First-principles data

Task: estimate the a collision-limit estimate on ωB97M(2)//PBE0-D3(BJ) result for the gas-phase reaction Si(SiMe3)4 → Si(SiMe3)3 + SiMe3 (remark: not checked against measurements).
Answer: upper-bound log10 k(p→∞) at 200 °C, with k in s⁻¹ -14.8, upper-bound log10 k(p→∞) at 300 °C, with k in s⁻¹ -8.5 and upper-bound log10 k(p→∞) at 400 °C, with k in s⁻¹ -4.1

Q: What does r2SCAN+rVV10 give for wurtzite GaN with Lu on 33.3% of the cation sites ((0001) film at -2% biaxial strain, one quasi-random Ga32Lu16N48 cell, single domain) (remark: not checked against measurements)?
A: The piezoelectric coefficient e33 is 1.16 C/m², the piezoelectric coefficient e31 is -0.61 C/m², the piezoelectric coefficient e15 is -0.44 C/m² and the e31,f is -1.17 C/m².

Q: What does rev-vdW-DF2 give for the band of the symmetric C-H stretch of CH3 bonded to In (2 modes per cell) at the reacting site after the step O-H* + InMe3 → O-InMe2* + CH4 on Q³ α-cristobalite SiO2(101) surface (4.9 SiOH nm⁻²) (in-plane cell area of 1.6 nm²) (remark: the product may have lower forms)?
A: The average length of the bonds undergoing the stretching vibration is 1.099 Å.

Q: What does r2SCAN + transition-state theory with r2SCAN vibrations give for V_Al on the Al-terminated (100) surface of CsCl-type RuAl (ideal bulk truncation, energetically most favorable termination) (remark: this method missed its lab check on pure metals' adatoms; uses lower magnetic states in which it wasn't relaxed)?
A: The lg D_defect (D in cm²/s, 300 °C) is -15.5, the lg(δD) for surface mass transport, δD in cm³/s, T = 100 °C, stoichiometric crystal is -48.8, the lg(δD) for surface mass transport, δD in cm³/s, T = 300 °C, stoichiometric crystal is -34.7 and the lg(δD) for surface mass transport, δD in cm³/s, T = 400 °C, stoichiometric crystal is -30.8.

Q: What does r2SCAN+rVV10 give for monoclinic (P21/c) Hf0.5Zr0.5O2 with Sb on 12.5% of the cation sites and compensating vacancies on 3.12% of the O sites (stress-free, one quasi-random Hf14Zr14Sb4O62 cell) (remark: not checked against measurements)?
A: The bulk modulus (Voigt–Reuss–Hill average) is 179 GPa and the arithmetic mean of the Voigt and Reuss shear moduli is 80 GPa.

Task: estimate the LAK on r2SCAN geometries result for an In atom (bonded to 5 O; 3.25 Å from the defect) at interstitial H (charge -1; as H on metal; nearest metals Zn at 1.6 Å, Zn at 1.7 Å, Zn at 2.9 Å, Zn at 3.1 Å and In at 3.3 Å) in amorphous InGaZnO4 with a low mass density of 5.53 g cm⁻³ (remark: such values missed their lab check, which had only other elements; a learned potential made the glass; usually not the lowest form at this charge).
Answer: indium-115 quadrupolar coupling C_Q 139 MHz

Task: estimate the HSE06 on r2SCAN+rVV10 geometries result for GaN (wurtzite), Zr content 6.25% of cation sites, compensating cation vacancies 2.08% of cation sites (zero stress, one Ga44Zr3N48 special quasirandom structure (SQS)) (remark: this method missed its lab check).
Answer: calculated bandgap energy (counting any defect levels) 2.26 eV

Task: estimate the r2SCAN with HSE06 band edges result for a substitutional tungsten impurity at the aluminum site (W_Al) in ScAl7N8 [Cm] (atomically ordered alloy, substitution at the 2a Wyckoff site, 4 neighbouring N atoms, average site–N distance 1.91 Å) (remark: spin-orbit coupling matters here, and is left out; less sure for a partly filled d or f shell; the host's gap may be too narrow).
Answer: (2+/1+) level relative to the valence band maximum 2.58 eV, (2+/1+) level's depth below the conduction band minimum 2.77 eV, (1+/0) level relative to the valence band maximum 3.72 eV, (1+/0) level's depth below the conduction band minimum 1.63 eV, (0/1-) level relative to the valence band maximum 4.50 eV and (0/1-) level's depth below the conduction band minimum 0.84 eV

Task: estimate the r2SCAN molecular dynamics result for one impact of a neutral 25 eV Cl atom on bare W(110) (incident along the normal, on a line that passes 0.87 Å from W at the top and 0.84 Å from W 2.1 Å below the top, slab at 0 K, depths below the host's highest atom, negative above it) (remark: one trajectory, not a mean).
Answer: depth z of the projectile 31.5 fs into the simulation -1.04 Å, depth z of the projectile 38.7 fs into the simulation -1.31 Å, depth z of the projectile 45.4 fs into the simulation -1.77 Å, depth z of the projectile 51.7 fs into the simulation -2.24 Å, depth z of the projectile 58.2 fs into the simulation -2.71 Å and depth z of the projectile 64.8 fs into the simulation -3.17 Å

Task: estimate the B3LYP-D4/C-PCM with no outer waters result for [Cu(NH2OH)(OH)] (solvent: water) (linear, singlet, ligand bound by 1 amine N, protonated at O on N; ligand, in any protonation state: hydroxylamine).
Answer: harmonic wavenumber of the highest-frequency mode 3797 cm-1

Q: What does r2SCAN+rVV10 give for Mg-Si co-doped h-BN-like GaN (25% Mg, 25% Si of cation sites), constrained to be planar (zero stress, one Ga24Mg12Si12N48 special quasirandom structure (SQS)) (remark: not checked against measurements)?
A: The energy above the wurtzite phase is 405.9 meV per formula unit.

Q: What does PBE0-D3(BJ) on r2SCAN+rVV10 geometries give for the reaction Si-CH3 + H2O → Si-OH + CH4 of one molecule with one Si-CH3 bond in low-k organosilicate glass (SiCOH) with a 1:3 CH3:Si ratio (Si30C10O55H30 supercell) (scission of one 1.83 Å bond chosen for its low-lying transition state, with 3 O and 1 C around the attacked silicon and 3 H and 1 Si around the leaving carbon, whose other bonds lie 109°, 111° and 113° from it) (remark: barely checked against measurements; the glass is a bond-switching model; probably about 0.2 eV too low, to judge by coupled cluster on molecules)?
A: The E_TS (vs. free gas + empty glass) is 1.54 eV and the ΔE‡ relative to the molecule's lowest minimum beside the bond is 1.85 eV.

Q: What does r2SCAN+rVV10//rev-vdW-DF2 give for NiSi(111) slab with Ni/Si termination and a NH2 adsorbate layer (in-plane cell area 1.16 nm²) (remark: not checked against measurements; the surface itself rearranges; at best metastable in rev-vdW-DF2)?
A: The integral formation energy per adsorbate at 13.8 nm⁻², NH3(g)/H2(g) references is -0.38 eV.

Q: What does B2GP-PLYP-D3(BJ)//ωB97X-D3(BJ) give for the gas-phase electron-impact dissociative ionization CoCl2Br + e⁻ → Br⁺ + CoCl2 + 2e⁻ (remark: not checked against measurements)?
A: The thermochemical threshold at 0 K is 12.83 eV.

Q: What does HSE06 on r2SCAN geometries give for an O atom (bonded to 3 In and 1 Ga; 3.37 Å from the defect) at an O vacancy (charge 0; the missing O was bonded to 3 In and 1 Ga; nearest metals In at 1.7 Å, In at 2.0 Å, Ga at 2.2 Å, In at 2.7 Å and Ga at 3.3 Å) in amorphous indium-gallium oxide (2:1 In:Ga) (remark: such values missed their lab check; a learned potential made the glass; includes a lasting rearrangement of the glass)?
A: The ¹⁷O quadrupole coupling C_Q (eQV_zz/h) is 2.32 MHz.

Task: estimate the HSE06 on r2SCAN geometries result for a Zn atom (bonded to 5 O at 1.98 to 2.25 Å) in amorphous 5:1:6 indium-gallium-zinc oxide (pristine, quenched model 1) (remark: such values missed their lab check; a learned potential made the glass; the sign means little, as η is near 1).
Answer: electric quadrupole interaction constant C_Q(⁶⁷Zn) 13.1 MHz